Simulation summary

Task: estimate the PBEsol result for orthorhombic Hf₂ZrTa₃Mn₆ (Cmmm) (remark: doubtful: it relaxed to a cell whose proportions differ from the given one's by over 8%).
Answer: energy of mixing from HfTaMn2 and ZrTaMn2 in the P4/mmm structure 0.294 meV/atom, Poisson's ratio (Hill average) 0.316, longitudinal speed of sound in a polycrystal 5.098 km/s, transverse speed of sound in a polycrystal 2.643 km/s and elastic Debye temperature 361.0 K